| Compound | Symmetry | System | Theory | Remark | Result |
|---|---|---|---|---|---|
| interstitial O in amorphous In-Ga-Zn oxide (In:Ga:Zn = 3:2:1) | - | at a site where it rests at charge 0 as a peroxide ion, with O bonded to In at 2.10 Å, In at 2.12 Å, and O bonded to Zn at 2.18 Å, In at 2.21 Å, Fermi level at the conduction band minimum, against ½O2 | HSE06 | a learned potential made the glass; not checked against measurements, and a related check on crystals missed; one site in one model | formation energy (charge 0) 0.83 eV; formation energy (charge -2) -0.82 eV |
| undercoordinated Ge site (one dangling bond, three bonds to Ge) near the interface of a nitrided GeO2 film with its Ge(001) substrate | - | 0.9 Å into the Ge from interface 2 | HSE06 | one site in one model; this method failed its lab check on Si and SiC | vertical level above valence band of Ge (charge 0 to -1) 0.40 eV; relaxation energy after the vertical transition (charge 0 to -1) 0.33 eV; mass-weighted displacement ΔQ between the charge states (0/-1) 4.7 amu^½ Å |
| HCHO adsorbed on the Ru (10-15) facet | - | - | r2SCAN+rVV10//rev-vdW-DF2 | the same calculation in rev-vdW-DF2 missed its lab check on binding energies | harmonic free energy of adsorption at 10 Pa (200 °C) -0.82 eV; harmonic free energy of adsorption at 10 Pa (300 °C) -0.58 eV; harmonic free energy of adsorption at 10 Pa (400 °C) -0.33 eV |
| H2PO4⁻-mediated Hf–O bond scission in the HfO2 model cluster Hf(OH)3-OHf(OH)3 in water | - | 3 further explicit waters, etchant at 1 mol/L, a path on which the metal first binds the new group | ωB97M-V/C-PCM//B3LYP-D4 | this method missed its lab check; the change with temperature is unreliable; the metal has fewer neighbors than in many solids, so may react far more easily than its film; the metal may hold too few waters; ωB97M-V's barriers on metals are below measured ones; forms with a further bridge, which can be much lower, were left out | log10 of the Eyring rate per bond in s⁻¹ (80 °C, 1 mol/L of etchant) -2.3; log10 of the Eyring rate per bond in s⁻¹ (160 °C, 1 mol/L of etchant) 0.2 |
| gaseous IrF2Cl2 | - | name: dichlorodifluoroiridium | binary-encounter-Bethe (BEB) theory on Hartree-Fock orbitals with an ωB97M-V threshold | not checked against measurements; its ionization threshold is unsure; Hartree-Fock's electronic state may differ from DFT's | total electron-impact ionization cross section at 100 eV 11.3 Å²; total electron-impact ionization cross section at 200 eV 9.54 Å²; total electron-impact ionization cross section at 500 eV 5.93 Å²; total electron-impact ionization cross section at 1000 eV 3.69 Å² |
| a-InGaZnO4 (low density, 5.53 g/cc) | - | O atom (of those within 4 Å) whose 1s level changes most at an O vacancy holding one H (charge -1; with two electrons trapped on metals) | r2SCAN ΔSCF | not checked against measurements; a learned potential made the glass; some sites may ionize in a larger cell; some sites aren't minima in HSE06; some sites include a lasting rearrangement of the glass; most sites are probably less stable than at charge +1 | scatter (1σ) of the core-level O 1s binding-energy shift (over 24 sites) 0.57 eV |
| otherwise hydrogen-covered silicon (110) face | - | band of the bend of SiH bonded to three Si (4 modes per cell) at the reacting site after the step SbH3(g) → SbH2* + H* (at two bonded surface atoms (bare Si and bare Si)), 1.3 nm² cell | PBEsol | the product may have lower forms | harmonic wavenumber (intensity-weighted mean) 590 cm-1 |
| gas-phase dissociative electron attachment e⁻ + Ti(CF3)(OMe)3 → Ti(CF3)(OMe)2 + OCH3⁻ | - | - | B2GP-PLYP-D3(BJ)//ωB97X-D3(BJ) | not checked against measurements | thermochemical threshold energy at 0 K 2.82 eV |
| gaseous GeI | - | name: iodogermylidyne radical | CCSD(T)//ωB97X-D3(BJ) | not checked against measurements; probably a little low, as the bonds to iodine come out too short | vertical electron affinity 1.33 eV; anion vertical detachment energy 1.60 eV |
| adsorbed CH3CCHCCH2 on Al/Ir-terminated IrAl(110) | - | - | r2SCAN+rVV10//rev-vdW-DF2 | the same calculation in rev-vdW-DF2 missed its lab check | formation energy (against CH4(g) and H2(g)) 5.21 eV |
| amorphous InGaO_x (In/Ga = 3/1) | - | Ga atom (neighbours O at 1.80, 1.81 and 1.90 Å; nearest metal Ga at 3.03 Å; 1.95 Å from the defect) with the most spin in its sphere at an O vacancy (charge +1; the missing O was bonded to 2 In and 1 Ga; nearest metals Ga at 2.0 Å, In at 2.3 Å, In at 2.4 Å, Ga at 2.9 Å and In at 3.5 Å) | LAK on r2SCAN geometries | a learned potential made the glass; it may ionize in a larger cell; this form is never the stable one in HSE06 | net s spin on the atom (in its PAW sphere) 0.063 electrons; net p spin on the atom (in its PAW sphere) 0.062 electrons; net d spin on the atom (in its PAW sphere) 0.005 electrons |
| Ru2Al3 | #139 | 0.2 at.% excess Al | r2SCAN + dilute-defect thermodynamics | this method missed its lab check on diffusion in compounds; a lower path may exist; uses lower magnetic states in which it wasn't relaxed | effective activation energy at 300 °C of diffusion by the Al vacancy, formation plus migration (along c) 5.17 eV; effective activation energy at 300 °C of diffusion by the Ru vacancy, formation plus migration (along c) 7.60 eV; effective activation energy at 300 °C of diffusion by the Ru antisite-vacancy pair, formation plus migration (along c) 9.00 eV; effective activation energy at 300 °C of diffusion by the divacancy, formation plus migration (along c) 5.66 eV; effective activation energy at 300 °C of diffusion by the Al interstitial, formation plus migration (along c) 6.48 eV; effective activation energy at 300 °C of diffusion by the Ru interstitial, formation plus migration (along c) 7.87 eV |
| 0°-aligned PtS2-on-HfS2 heterobilayer with AbC-BcA stacking order | - | sites lettered from the bottom, anions in capitals, strained to a common lattice | optB86b-vdW | not checked against measurements | calculated band gap 0.99 eV |
| isolated neutral Be–Cl atom pair | - | lowest electronic state found, head-on collision, by centre-of-mass energy | scalar-relativistic MP2 | not checked against measurements | distance of closest approach (at 1 eV) 1.306 Å; distance of closest approach (at 3 eV) 1.251 Å; distance of closest approach (at 10 eV) 1.126 Å; distance of closest approach (at 30 eV) 0.940 Å; distance of closest approach (at 100 eV) 0.658 Å; distance of closest approach (at 300 eV) 0.4412 Å |
| BCl3 + H2O2 → BCl2OOH + HCl protolysis transition state in the gas phase | - | singlet path | ωB97X-D3(BJ) | - | magnitude of the imaginary frequency 1155 cm-1; total Hirshfeld charge on the first reactant's atoms -0.09 e |
| W | #229 | unsupported 0.73-nm-thick nanosheet with (111) faces, made, 8 atomic layers | PBEsol on rescaled r2SCAN geometries | this method missed its lab check on elements' work functions | work function 4.36 eV |
| Al at the Σ11 (113)[1-10] symmetric tilt grain boundary in bcc Mo | - | one solute atom per 0.99 nm² | r2SCAN | this method missed its lab check | segregation energy from a substitutional site in bulk Mo (negative if bound) (most stable site) -0.47 eV |
| amorphous In-Ga-Zn oxide (In:Ga:Zn = 1:2:1) | - | O atom (bonded to 1 In and 2 Ga; 3.50 Å from the defect) at interstitial H (charge -1; as a hydroxyl; nearest metals Zn at 2.5 Å, Zn at 2.5 Å, Zn at 2.5 Å, Ga at 3.2 Å and Ga at 3.2 Å) | r2SCAN | such values missed their lab check; a learned potential made the glass; metals trap two of the electrons, and in HSE06 such forms are almost never as stable as charge +1; includes a lasting rearrangement of the glass | quadrupole coupling C_Q of ¹⁷O 6.45 MHz; field-gradient asymmetry η 0.38 |
| XeF2 adsorbed on hydroxylated monoclinic ZrO2(-111), with 4.5 bridging OH per nm² | - | coverage 0.75 per nm², intact | ωB97M-V//r2SCAN+rVV10 | not checked against measurements; at best metastable, as a reacted form is lower in r2SCAN+rVV10 | adsorption energy (negative if bound) -0.85 eV |
| an O vacancy near the interface of SiO2 on the polar faces of 4H-SiC | - | 0.9 Å into the amorphous SiO2 from interface 1, the Si face, (0001), of 4H-SiC against SiO2, at a site bonded to 2 Si | HSE06 | one site in one model; one charge is only metastable; this method missed its lab check | transition level above valence band of 4H-SiC (+1/0) -0.25 eV; transition level below conduction band of 4H-SiC (+1/0) 3.38 eV; transition level above valence band of amorphous SiO2 (+1/0) 1.97 eV; transition level below conduction band of amorphous SiO2 (+1/0) 5.50 eV |
| α-cristobalite SiO2(101) with 4.9 Q³ silanols/nm² | - | C atom (in C8H19MoN2O; bonded to 3 H and C; one of 6 alike) of the adsorbed product of the step O-Mo(NtBu)2(NMe2)* + H2O → O-Mo(NtBu)2(OH)* + HNMe2 (earlier: Mo(NtBu)2(NMe2)2 binds at O-H and loses NMe2 as HNMe2), coverage 0.61 per nm² | HSE06 ΔSCF on r2SCAN+rVV10 geometries | not checked against measurements; the product may have lower forms | core-level C 1s binding-energy shift (relative to C bonded to 3 H and C in gaseous Mo(NtBu)2(NMe2)2) 0.25 eV |
| isolated neutral Li–Sr atom pair | - | lowest electronic state found, spin-unrestricted | scalar-relativistic PBE0 | unlike r2SCAN's | net number of unpaired spins (0.8 Å apart) 1; net number of unpaired spins (0.9 Å apart) 1; net number of unpaired spins (1 Å apart) 1; net number of unpaired spins (1.1 Å apart) 1; net number of unpaired spins (1.2 Å apart) 1; net number of unpaired spins (1.3 Å apart) 1 |
| unsupported 12-cation-layer Hf0.5Zr0.5O2 (011) slab cleaved from the centrosymmetric orthorhombic Pbcn phase | - | indexed on a 4.9 × 5.7 × 5.2 Å cell, Hf and Zr in alternate planes, bare | PBEsol on r2SCAN+rVV10 geometries | not checked against measurements | surface energy (mean of both faces) 1.58 J/m2; energy relative to the bulk monoclinic (P21/c) phase 459.4 meV per cation; energy of the crystal that it was cut from relative to the bulk monoclinic (P21/c) phase 146.2 meV per cation; magnitude of the difference between its faces' vacuum levels 0.37 eV |
| β-phase Si3N4(0001) covered by 6.0 OH and 6.0 NH per nm² | - | reaction C3H9Si* + H2O → C3H10OSi + H* at a full inhibitor layer of (dimethylamino)trimethylsilane (bound by SiMe3(NMe2) + H* → SiC3H9* + C2H7N; 2.0 per nm²), 1.50 nm² cell | r2SCAN+rVV10 | this method missed its lab check on layers' densities and losses; the slab has a lower form | activation barrier (from the adsorbed state) 1.51 eV; transition-state energy (relative to the separated reactants) 1.07 eV; reaction energy (from the separated reactants to the adsorbed products) -0.31 eV; reaction energy (from the separated reactants to the separated products) 0.52 eV; desorption energy of the gaseous product 0.83 eV |